According to r2SCAN, TmGdLi₂F₈ (space group I4̄, #82) has a net magnetic moment excluding Tm 4f moments of 7 μB per formula unit and a magnetization excluding the Tm 4f moments of 0.57 T.

At the r²SCAN+rVV10 level, TmGdCs₂S₄ (space group P3̄m1, #164) shows a net magnetic moment excluding Tm 4f moments of 0.00 μB per formula unit.